| crystal | space group | theory | result |
|---|---|---|---|
| gillespite-type BaCrSi<sub>4</sub>O<sub>10</sub> | - | r2SCAN+U | linear pressure coefficient of E<sub>g</sub> -13.0 meV/GPa; calculated bandgap volume deformation potential α<sub>V</sub> 1.10 eV; calculated dE_g^dir/d ln V 1.10 eV; d ln μ/d ln V of the magnetic moment μ 0.05; bulk modulus B 84.6 GPa |
| orthorhombic Ba<sub>2</sub>Pd<sub>2</sub>Ga | Immm, no. 71 | DFT-r2SCAN | DOS(E<sub>F</sub>) 0.61 per eV per atom |
| cubic SrY<sub>7</sub> | Fm-3m, no. 225 | DFT-r2SCAN | bulk modulus K 34 GPa |
| orthorhombic Na<sub>2</sub>AgCaBr<sub>5</sub> | Cmc2<sub>1</sub>, no. 36 | r2SCAN+rVV10 | calculated E<sub>g</sub> 3.3 eV |